Simulation summary

GGA-PBEsol predicts that v_O⁰ (site 3 of 4) in Ti₃GeO₈ (P2) (relative to the pure elements, supercell of 24 atoms) has a defect formation energy of 3.85 eV.

HSE predicts that v_Ni⁰ (site 3 of 4) in TiNi₉Sb₂ (P4/mmm) (relative to the pure elements, supercell of 48 atoms) (remark: doubtful: it includes the strain energy of another functional's geometry) has a defect formation energy of 0.69 eV.

r²SCAN+rVV10+SOC predicts that Mg_Sr⁰ in SrMg₄Zn (Pmma) (relative to the pure elements, supercell of 48 atoms) (remark: doubtful: it includes the strain energy of another functional's geometry) has a defect formation energy of 1.20 eV.

BEEF-vdW predicts that a neutral Fe-on-Co antisite (site 3 of 3) in Fe13Co3 (P4/mmm) (32-atom cell, Fe-rich) (remark: doubtful: it includes the strain energy of another functional's geometry) has a defect formation energy of -0.02 eV.